First-principles data

| Compound | Symmetry | Theory | Result |
|---|---|---|---|
| TiRb3F6 | P-1, No. 2 | HSE06 hybrid DFT | calculated band gap 3.3 eV |
| TiGd2O5 | P21/c, No. 14 | r2SCAN meta-GGA | mean Bader charge (Gd) 2.18 e; mean Bader charge (Ti) 2.22 e; mean Bader charge (O) -1.32 e |
| Y3CuZn | Cmcm | r2SCAN meta-GGA | magnetic moment 0.0 μB/atom |
| SrSbO2Te | Cmcm | r2SCAN meta-GGA | magnetic moment 0.0 μB/atom |